Simulation summary

We ran r2SCAN+D3(BJ)+SOC on a TiRuSi(010) slab in Pnma, no. 62 (3.9 Å thick) (remark: doubtful: it includes the strain energy of another functional's geometry) and found that its surface energy σ is 2.57 J m⁻².
When a (010) film of Ca2AlSi (about 11 Å thick (on the ordered crystal's own axes), with Li for the outermost Ca) is calculated with PBEsol, the density of states within about 0.2 eV of the Fermi energy is 0.535 states/eV per atom.
When PdAu2Sn3 in R-3c, no. 167 is calculated with SevenNet-l3i5 (machine-learned potential), the incompressibility is 76 GPa.
We ran HSE06 on a neutral Mo vacancy (next to 1 S, 2 Se and 3 Te) in a sheet of Mo2SSeTe2 (36-atom cell) (remark: doubtful) and found that its ionisation energy is 5.25 eV.
When Ag2PdCoF6 in P-1 is calculated with PBEsol+U (remark: doubtful), the average electron effective mass is 2.32 m0.
We ran LDA on an isolated sheet of titanium(III) oxide chloride in Pmmn, no. 59 (2-layer-thick film) and found that its density of states within about 0.2 eV of the Fermi energy is 0.526 states/eV per atom.
We ran HISS on an AgCuF6(10-10) slab in R-3, no. 148 (4.5 Å thick) and found that its E_vac − E_CBM is 8.12 eV.
We ran r²SCAN on the neutral N self-interstitial (N(i)) in ZrNb2MoN4 in P3m1, no. 156 (32-atom supercell, elemental reference states) and found that its defect formation enthalpy ΔHf is 3.39 eV.